- LaMnIrGe2 in I-4m2, (001) facet, a half-occupied layer of La termination above Ge: DFT (r2SCAN) surface energy 1.36 J/m²
- MnCo3Ga2 in Cmmm, (001) surface, ending in half a plane of MnGa2 over 3 Co: DFT (r2SCAN) surface energy 2.08 J/m²
- Ba2TiSe4 in P21/m, (001) surface, ending in Ba over Se: r²SCAN+rVV10 surface energy 0.50 J/m²
- HfCoSi in Pnma, (001) facet, Hf termination above Si: DFT (r2SCAN) surface energy 2.85 J/m²
- wurtzite-derived Zn3MoN4, (010) facet, Zn2N2 termination above ZnMoN: DFT (r2SCAN) surface energy 0.98 J/m²
- trititanium pentaoxide (Ti3O5) in C2/m, (100) facet, 2 O termination above 2 Ti: DFT (r2SCAN) surface energy 1.05 J/m²
- Mn2Ir in Cmcm, (131) facet, Mn2Ir termination above Mn2Ir: DFT (r2SCAN) surface energy 2.02 J/m²
- BaPtCd2 in Cmcm, (100) facet, BaPtCd2 termination above BaPtCd2: DFT (r2SCAN) surface energy 0.77 J/m²
- Sc3Se in Cmcm, (100) facet, Sc3Se termination above Sc3Se: DFT (r2SCAN) surface energy 1.25 J/m²
- Ca3La2Si4 in P21/c, (100) surface, ending in Si over La: DFT (r2SCAN) surface energy 1.21 J/m²
- Pd5HgSe in P4/mmm, (100) facet, a half-occupied layer of Pd2Hg termination above Pd3Se: DFT (r2SCAN) surface energy 1.16 J/m²
- Ca2SiO4 in P21/c, (010) surface, ending in Ca over O, O, Ca and O: DFT (r2SCAN) surface energy 1.22 J/m²
- elemental bismuth-II, (001) facet, Bi termination above Bi: r²SCAN+rVV10 surface energy 0.38 J/m² [experiment: Bi (phase not stated): mean surface energy = 0.55 J/m² (523 K)]
- Ca2Cu2Ga in Immm, (011) facet, Ca termination above Cu: DFT (r2SCAN) surface energy 0.80 J/m²
- Ce2CrN3 in Immm, (001) facet, N termination above Ce: DFT (r2SCAN) surface energy 1.40 J/m²
- zavaritskite (BiOF) in P4/nmm, (101) surface, ending in F over O: DFT (r2SCAN) surface energy 0.59 J/m²
- C3H4KN7O in P21, (10-1) facet, a half-occupied layer of H termination above CN2: r²SCAN+rVV10 surface energy 0.21 J/m²
- A15 triniobium aluminide in Pm-3n, (100) facet, a half-occupied layer of Nb termination above Nb2Al: DFT (r2SCAN) surface energy 2.22 J/m²
- C20H26O16Zn2 in P-1, (100) facet, Zn termination above O: r²SCAN+rVV10 surface energy 0.35 J/m²
- Sr2MgBiSb in Cmc21, (130) surface, ending in Sr over Mg: r²SCAN+rVV10 surface energy 0.67 J/m²
- LiSrN in P42/mmc, (001) surface, ending in half a plane of LiN over Sr: DFT (r2SCAN) surface energy 0.92 J/m²
- GdCuGe in P63/mmc, (0001) facet, a half-occupied layer of Gd termination above CuGe: DFT (r2SCAN) surface energy 1.54 J/m²
- Sr2CuMnO3S in P4/nmm, (102) surface, ending in O over Mn (out of SrMnO), SrO (out of SrMnO) and Cu: DFT (r2SCAN) surface energy 0.79 J/m²
- Sc7GeS5 in Cmcm, (130) facet, ScGe termination above 2 Sc and 2 S: DFT (r2SCAN) surface energy 0.80 J/m²